Calculated properties

| Compound | Space group | Case | Theory | Remark | Result |
|---|---|---|---|---|---|
| C6H4Br2O2Se | Pc | P = 1.5 GPa | LDA | doubtful | directional harmonic mean hole mass ⟨1/mh*⟩⁻¹ 3.657 m_0 |
| Nb2W4C3N3 | P3m1 | - | PET-OMat-S (machine-learned potential) | - | C44 165.8 GPa; Poisson's ratio νH in the Hill approximation 0.254; longitudinal sound velocity vl (polycrystalline) 6.892 km/s; transverse acoustic velocity vT in polycrystalline form 3.957 km/s; elastic Debye temperature θD 592.0 K |
| Hf2NbGe2 | P4/mbm | - | MACE-MPA-0 (machine-learned potential) | - | enthalpy of formation -0.7 eV/atom |
| Ag2Al intermetallic | Pmmn | -1.5% equibiaxial strain in (001) | r²SCAN | - | V/N 16 Å³/atom |
| chromium silver telluride (CrAg3Te4) | P-43m | - | PBEsol | - | total magnetic moment per atom 0.1 Bohr magnetons per atom |
| Li2MgCdP2 | P-4m2 | - | PBEsol | - | V/N 18 Å³/atom |
| chromium vanadium hafnium nitride (CrVHfN3) | P3m1 | - | PBEsol | - | calculated density 9.459 g/cm³; average distance from each atom to its closest neighbor 2.083 Å; cell parameter a 3.036 Å; unit cell dimension c 7.115 Å; mean Hf-site bond distance (CN = 6) 2.191 Å |
| Zr3Se5Te | R3 | -1.5% equibiaxial strain in (0001) | HSE03 | - | computed direct band gap 1.268 eV |
| Hf3NbO8 | Cmmm | -1% uniaxial strain along [001] | r²SCAN | - | cell parameter a 7.184 Å; lattice parameter b 10.08 Å; unit cell dimension c 3.527 Å; calculated density 9.835 g/cm³; average distance from each atom to its closest neighbor 2.171 Å; shortest center-to-vertex distance in the Nb coordination polyhedron 2.159 Å |
| magnesium vanadium oxide (MgV2O6) | P-31m | - | PBEsol+DMFT | - | maximum dynamically screened moment of a d shell in the paramagnetic state 0.013 μ_B; largest instantaneous d-shell magnetic moment 1.445 μ_B |
| scandium cobalt iridium boride (Sc2Co3Ir3B4) | P6/mmm | strained +3.38% in shear between [1-100] and [0001] | PBEsol | - | total magnetic moment per atom 0.0 Bohr magnetons per atom |
| TiSiC2 | Pmm2 | - | r²SCAN | - | calculated density 3.676 g/cm³; average distance from each atom to its closest neighbor 1.786 Å; cell parameter a 2.579 Å; lattice parameter b 2.986 Å; unit cell dimension c 5.866 Å; mean Ti-site bond distance (CN = 2) 2.143 Å |